Relaxed structures from a DFT study of Ti(cyclo[CCHCHCHCH])(CH3)2Cp adsorbed on Si/Ti-terminated Ti5Si3(0001)

They can include metastable forms and reference structures, such as a clean host or a free molecule. Learned potentials proposed many of the starting structures, and made any amorphous part.

A slab (C12H15Si36Ti55, net moment 2.3 μB), relaxed in rev-vdW-DF2 with the first 48 atoms held:
118
Lattice="12.894 0 0 -6.447 11.1665 0 0 0 27.5" pbc="T T F"
Si 6.447 0.807 6
Si 2.525 1.458 6
Si 10.369 1.458 6
Ti 0 1.858 6
Ti 4.838 2.793 6
Ti 8.056 2.793 6
Si 0 4.529 6
Si 3.922 5.18 6
Si 8.972 5.18 6
Ti 6.447 5.58 6
Ti -1.609 6.515 6
Ti 1.609 6.515 6
Si 6.447 8.251 6
Si -2.525 8.902 6
Si 2.525 8.902 6
Ti 0 9.303 6
Ti -4.838 10.237 6
Ti 4.838 10.237 6
Ti 4.298 0 7.276
Ti 8.596 0 7.276
Ti -2.149 3.722 7.276
Ti 2.149 3.722 7.276
Ti -4.298 7.444 7.276
Ti 4.298 7.444 7.276
Ti 1.609 0.929 8.552
Ti 11.285 0.929 8.552
Ti 6.447 1.864 8.552
Si 3.922 2.264 8.552
Si 8.972 2.264 8.552
Si 0 2.915 8.552
Ti 4.838 4.651 8.552
Ti 8.056 4.651 8.552
Ti 0 5.586 8.552
Si -2.525 5.987 8.552
Si 2.525 5.987 8.552
Si 6.447 6.637 8.552
Ti -1.609 8.373 8.552
Ti 1.609 8.373 8.552
Ti 6.447 9.308 8.552
Si -3.922 9.709 8.552
Si 3.922 9.709 8.552
Si 0 10.36 8.552
Ti 4.298 0 9.829
Ti 8.596 0 9.829
Ti -2.149 3.722 9.829
Ti 2.149 3.722 9.829
Ti -4.298 7.444 9.829
Ti 4.298 7.444 9.829
Ti 1.577 6.561 11.017
Ti -4.865 10.264 11.045
Ti 4.89 10.265 11.029
Si 6.434 0.793 11.069
Si 2.556 1.473 11.058
Ti 4.855 2.824 11.074
Ti 8.018 2.822 11.068
Si 0.001 4.523 11.127
Si 3.859 5.205 11.123
Si 8.991 5.208 11.091
Ti 6.43 5.55 11.089
Ti -1.591 6.549 11.065
Si 6.454 8.232 11.075
Si -2.564 8.927 11.102
Si 2.582 8.941 11.148
Ti 0.002 9.282 11.084
Si 10.328 1.474 11.191
Ti 0.004 1.856 11.189
Ti 4.313 0.01 12.534
Ti 8.496 0.026 12.527
Ti 2.124 3.649 12.541
Ti 10.708 3.762 12.51
Ti 4.379 7.434 12.519
Ti 8.546 7.446 12.537
Ti 1.6 0.896 13.397
Ti 6.397 9.402 13.448
Ti 6.451 1.868 13.46
Ti 4.862 4.634 13.459
Ti 8.055 4.647 13.467
Si 2.579 5.947 13.473
Ti 1.526 8.289 13.458
Ti -1.632 8.368 13.478
Si 3.793 9.666 13.451
Si 8.953 2.273 13.639
Ti 0.008 5.603 13.582
Si -2.539 6.012 13.621
Si -3.94 9.712 13.606
Ti 11.322 0.84 13.725
Si 3.959 2.27 13.674
Si 6.455 6.6 13.745
Si -0.026 10.306 13.727
Si -0.088 3.036 13.765
H 0.008 6.984 14.981
C 0.135 0.672 15.282
H 1.232 0.511 15.416
C -0.542 1.966 15.474
C 5.66 10.775 15.584
C 0.355 6.2 15.79
H 5.936 9.724 15.771
C 11.002 1.611 15.882
C 10.868 0.213 15.977
H 10.214 2.319 16.116
H 1.339 6.569 16.112
H 2.685 2.186 16.231
Ti 0.195 3.989 16.273
H 3.524 10.846 16.285
H -2.351 4.551 16.433
H 3.127 4.809 16.483
H -0.369 6.448 16.587
C 2.18 2.841 16.938
C 2.426 4.225 17.078
C -1.658 4.347 17.271
C 1.153 2.479 17.849
H 10.862 3.495 17.857
H -1.635 5.23 17.929
H 0.723 1.488 17.97
C 1.557 4.725 18.082
H 1.486 5.758 18.412
C 0.771 3.645 18.56
H 0.01 3.702 19.331

A slab (C12H15Si36Ti55, net moment 2.6 μB), relaxed in rev-vdW-DF2 with the first 48 atoms held:
118
Lattice="12.894 0 0 -6.447 11.1665 0 0 0 27.5" pbc="T T F"
Si 6.447 0.807 6
Si 2.525 1.458 6
Si 10.369 1.458 6
Ti 0 1.858 6
Ti 4.838 2.793 6
Ti 8.056 2.793 6
Si 0 4.529 6
Si 3.922 5.18 6
Si 8.972 5.18 6
Ti 6.447 5.58 6
Ti -1.609 6.515 6
Ti 1.609 6.515 6
Si 6.447 8.251 6
Si -2.525 8.902 6
Si 2.525 8.902 6
Ti 0 9.303 6
Ti -4.838 10.237 6
Ti 4.838 10.237 6
Ti 4.298 0 7.276
Ti 8.596 0 7.276
Ti -2.149 3.722 7.276
Ti 2.149 3.722 7.276
Ti -4.298 7.444 7.276
Ti 4.298 7.444 7.276
Ti 1.609 0.929 8.552
Ti 11.285 0.929 8.552
Ti 6.447 1.864 8.552
Si 3.922 2.264 8.552
Si 8.972 2.264 8.552
Si 0 2.915 8.552
Ti 4.838 4.651 8.552
Ti 8.056 4.651 8.552
Ti 0 5.586 8.552
Si -2.525 5.987 8.552
Si 2.525 5.987 8.552
Si 6.447 6.637 8.552
Ti -1.609 8.373 8.552
Ti 1.609 8.373 8.552
Ti 6.447 9.308 8.552
Si -3.922 9.709 8.552
Si 3.922 9.709 8.552
Si 0 10.36 8.552
Ti 4.298 0 9.829
Ti 8.596 0 9.829
Ti -2.149 3.722 9.829
Ti 2.149 3.722 9.829
Ti -4.298 7.444 9.829
Ti 4.298 7.444 9.829
Ti -1.592 6.528 11.015
Ti 0 9.242 11.038
Si 6.448 0.748 11.126
Si 2.554 1.477 11.082
Si 10.359 1.474 11.063
Ti 0.009 1.826 11.077
Ti 4.869 2.811 11.086
Ti 8.035 2.805 11.092
Si 0 4.498 11.101
Si 3.88 5.21 11.121
Si 9.012 5.205 11.128
Ti 6.448 5.556 11.091
Ti 1.574 6.542 11.052
Si 6.454 8.233 11.067
Si -2.555 8.917 11.125
Ti -4.861 10.261 11.085
Ti 4.88 10.262 11.061
Si 2.562 8.921 11.22
Ti 4.254 0.015 12.533
Ti 8.665 0.055 12.517
Ti 2.141 3.699 12.534
Ti 10.756 3.672 12.531
Ti 4.377 7.471 12.534
Ti 8.556 7.484 12.538
Ti 0 5.714 13.448
Ti 1.634 0.946 13.472
Ti 11.287 0.952 13.454
Ti 6.453 1.885 13.476
Ti 4.86 4.647 13.473
Ti 8.04 4.638 13.481
Si -2.566 5.966 13.496
Si 2.574 6.001 13.513
Ti -1.525 8.331 13.536
Ti 6.474 9.292 13.463
Si 0.016 10.396 13.46
Si 3.999 9.746 13.614
Si 3.958 2.291 13.702
Si 8.944 2.294 13.738
Si 0.008 2.895 13.673
Si 6.463 6.594 13.739
Si -3.929 9.726 13.699
Ti 1.613 8.387 13.893
C -0.043 7.316 15.068
H 1.6 9.988 15.38
H 0.566 5.148 15.493
C -0.043 6.026 15.767
H -1.036 9.214 15.834
C -0.923 8.126 15.915
C 1.997 9.207 16.078
H 4.002 7.089 16.299
H 3.055 9.436 16.252
H 2.52 4.863 16.359
C -0.901 6.059 16.897
C -1.422 7.355 17
H 1.446 9.502 17.015
C 2.549 5.622 17.138
C 3.35 6.787 17.115
Ti 1.059 7.491 17.107
H -1.097 5.229 17.572
H -2.075 7.723 17.788
C 3.111 7.5 18.319
C 1.823 5.609 18.364
H -0.441 9.517 18.374
H 3.545 8.46 18.589
H 1.129 4.837 18.687
C 0.255 8.756 18.761
C 2.183 6.763 19.096
H 1.073 9.276 19.285
H -0.288 8.152 19.505
H 1.802 7.045 20.072

A slab (C12H15Si36Ti55, net moment 2.3 μB), relaxed in rev-vdW-DF2 with the first 48 atoms held:
118
Lattice="12.894 0 0 -6.447 11.1665 0 0 0 27.5" pbc="T T F"
Si 6.447 0.807 6
Si 2.525 1.458 6
Si 10.369 1.458 6
Ti 0 1.858 6
Ti 4.838 2.793 6
Ti 8.056 2.793 6
Si 0 4.529 6
Si 3.922 5.18 6
Si 8.972 5.18 6
Ti 6.447 5.58 6
Ti -1.609 6.515 6
Ti 1.609 6.515 6
Si 6.447 8.251 6
Si -2.525 8.902 6
Si 2.525 8.902 6
Ti 0 9.303 6
Ti -4.838 10.237 6
Ti 4.838 10.237 6
Ti 4.298 0 7.276
Ti 8.596 0 7.276
Ti -2.149 3.722 7.276
Ti 2.149 3.722 7.276
Ti -4.298 7.444 7.276
Ti 4.298 7.444 7.276
Ti 1.609 0.929 8.552
Ti 11.285 0.929 8.552
Ti 6.447 1.864 8.552
Si 3.922 2.264 8.552
Si 8.972 2.264 8.552
Si 0 2.915 8.552
Ti 4.838 4.651 8.552
Ti 8.056 4.651 8.552
Ti 0 5.586 8.552
Si -2.525 5.987 8.552
Si 2.525 5.987 8.552
Si 6.447 6.637 8.552
Ti -1.609 8.373 8.552
Ti 1.609 8.373 8.552
Ti 6.447 9.308 8.552
Si -3.922 9.709 8.552
Si 3.922 9.709 8.552
Si 0 10.36 8.552
Ti 4.298 0 9.829
Ti 8.596 0 9.829
Ti -2.149 3.722 9.829
Ti 2.149 3.722 9.829
Ti -4.298 7.444 9.829
Ti 4.298 7.444 9.829
Ti 8.032 2.809 11.011
Ti 6.445 5.524 11.043
Ti 1.564 6.542 11.049
Si 6.447 0.776 11.105
Si 2.563 1.485 11.12
Si 10.323 1.487 11.133
Ti -0.004 1.834 11.09
Ti 4.868 2.817 11.05
Si -0.007 4.511 11.066
Si 9 5.195 11.122
Ti -1.588 6.538 11.084
Si 6.446 8.196 11.122
Si -2.555 8.92 11.082
Si 2.537 8.918 11.064
Ti -0.009 9.27 11.077
Ti -4.869 10.254 11.084
Ti 4.86 10.253 11.094
Si 3.885 5.201 11.217
Ti 2.074 3.743 12.532
Ti -2.105 3.767 12.538
Ti -4.257 7.456 12.535
Ti 4.242 7.504 12.523
Ti -2.143 11.137 12.535
Ti 2.139 11.112 12.53
Ti 1.58 0.919 13.471
Ti 11.303 0.919 13.483
Ti 6.442 1.99 13.457
Si 9.018 2.241 13.474
Si 3.875 2.264 13.527
Ti 7.994 4.618 13.537
Ti -0.017 5.576 13.457
Si 6.43 6.664 13.488
Ti -1.632 8.39 13.471
Ti 1.606 8.395 13.453
Ti 6.44 9.326 13.477
Si 2.458 6.029 13.59
Si -0.012 2.875 13.742
Si -2.511 6.007 13.701
Si -3.961 9.732 13.703
Si 3.951 9.741 13.741
Si -0.008 10.338 13.671
Ti 4.847 4.641 13.796
C 6.587 3.541 15.081
H 6.044 1.355 15.515
H 3.569 4.684 15.453
H 5.004 5.859 15.534
C 6.615 2.26 15.787
H 7.511 5.471 15.825
C 7.429 4.382 15.918
C 4.382 5.114 16.1
H 4.15 0.948 16.613
H 2.51 3.063 16.683
H 3.795 5.739 16.792
C 7.492 2.319 16.9
C 7.969 3.635 17
Ti 5.509 3.657 17.233
C 4.134 1.708 17.392
C 3.257 2.818 17.436
H 7.728 1.492 17.566
H 8.618 4.029 17.777
H 6.728 5.965 18.084
C 4.952 1.753 18.556
C 3.538 3.552 18.614
C 6.176 5.185 18.632
H 5.715 1.029 18.828
H 3.062 4.482 18.915
H 5.298 5.647 19.109
C 4.58 2.892 19.31
H 6.832 4.806 19.432
H 5.029 3.215 20.244
